Crystal	Space group	System	Theory	Remark	Result	experimental value
ZnLaSi	No. 129	-	HSE06	-	DOS within ~0.2 eV of EF 0.715 states/eV per atom; arithmetic mean of the Voigt and Reuss shear moduli 20.59 GPa; Young's modulus (Voigt–Reuss–Hill average) 54.63 GPa; c11 72.33 GPa; c12 34.57 GPa; c13 41.83 GPa	-
ScZrSnN	P-3m1	-	HSE12+SOC	-	average volume per atom 16.9 A^3/atom	-
Rh4Mg3CaN4	No. 139	-	r2SCAN	-	DOS within ~0.4 eV of EF 0.476 states/eV per atom; highest Γ-point phonon frequency of the simulation cell 781.6 cm⁻¹; mixing energy relative to CaRhN and MgRhN in the P4/mmm structure 48.20 meV atom⁻¹	-
PtB	No. 63	using the NiB cell parameters	HSE06	-	DOS within ~0.2 eV of EF 0.133 states/eV per atom	-
MgAuZn2Se4	I-42m	-	r2SCAN	without LO-TO splitting	highest Γ-point phonon frequency 290 cm⁻¹	-
BiCuOS	P4/nmm	-	MACE-MPA-0 (machine-learned potential)	-	heat of formation -0.76 eV per atom	-
SnLiRbCl6	No. 149	biaxially strained by -0.8% in the (0001) plane	r2SCAN	-	frequency of the lowest Γ-point optical mode (negative values denote imaginary frequencies) 50.27 cm⁻¹	-
Pt2CdSi2	No. 12	-	PET-OMAD-S (machine-learned potential)	-	frequency of the lowest Γ-point optical mode (negative values denote imaginary frequencies) 57.30 cm⁻¹	-
Sc2AuAl	P4/mmm	-	PBEsol	-	bulk elastic modulus 94 GPa	-
ordered Mg0.25Hg0.25Zn0.5Te	No. 115	-	PBEsol+D3	-	c13 48.97 GPa; c33 67.50 GPa; c44 16.87 GPa; Poisson's ratio (Voigt–Reuss–Hill average) 0.379; polycrystalline longitudinal elastic wave velocity vl 3.515 km/s; polycrystalline transverse sound velocity 1.551 km/s	-
Zn2CuBS4	No. 82	-	PBEsol	-	average ε∞ 7.246; n_avg (long-wavelength limit, mean over directions) 2.692	-
NiW	No. 123	-	LAK	-	average volume per atom 13.5 A^3/atom	-
CuAuAl2S4	I-4	-	HSE06	-	computed band gap Eg 2.53 eV	-
PdSe2Br2Cl4	No. 2	-	r²SCAN+D3(BJ)	-	heat of formation -0.49 eV per atom	-
ordered Mg0.4Cd0.6S0.2Se0.8	No. 160	biaxially strained by +0.75% in the (0001) plane	r2SCAN	-	lattice strain Δd/d0 of the (0001) planes -0.623 %	-
Mg2AgPd2Sn	C2/m	-	PBEsol	-	computed band gap Eg 0.00 eV	-
AlIn2P2Sb	No. 156	using the In2AlP2As cell parameters	WC	-	computed minimum vertical band gap 0.448 eV	-
GaNiLa2C	No. 123	-	PET-OMat-S (machine-learned potential)	-	arithmetic mean of the Voigt and Reuss shear moduli 25.43 GPa; Young's modulus (Voigt–Reuss–Hill average) 68.97 GPa; c11 131.8 GPa; c12 43.75 GPa; c13 40.50 GPa; c33 221.3 GPa	-
Sn2CdPbSe4	No. 10	uniaxial [100] strain of -1.5%	HSE06	-	energy difference ΔE with respect to the unstrained lattice 1.075 meV atom⁻¹; uniaxial stress (+ tensile, − compressive) -0.800 GPa	-
RuK2O2Cl4	No. 139	-	r2SCAN	doubtful: two programs disagree under PBEsol	frequency of the lowest Γ-point optical mode (negative values denote imaginary frequencies) -132.1 cm⁻¹	-
In2Ir3CoZr2	No. 21	biaxially strained by +3% in the (010) plane	r²SCAN+rVV10	-	DOS within ~0.2 eV of EF 0.266 states/eV per atom; spin polarisation near the Fermi level 52.25 %; maximum local spin moment 1.570 μ_B; energy difference ΔE with respect to the unstrained lattice -35.07 meV atom⁻¹; average in-plane stress (tensile positive) 0.312 GPa	-
ordered Zr0.5Ti0.5Se2	No. 10	-	r²SCAN+D3(BJ)	-	frequency of the lowest Γ-point optical mode (negative values denote imaginary frequencies) -31.00 cm⁻¹	-
ordered Ba0.5Sr1.5MgAs2	No. 8	-	r2SCAN	-	static relative permittivity 14.6	-
Pb2SiO4	No. 139	-	PBEsol	-	frequency of the lowest Γ-point optical mode (negative values denote imaginary frequencies) -48.40 cm⁻¹; average ε∞ 6.811; n_avg (long-wavelength limit, mean over directions) 2.610; birefringence (ne − no) -0.266	Pb2SiO4 (amorphous): refractive index = 2.096 (at 589 nm)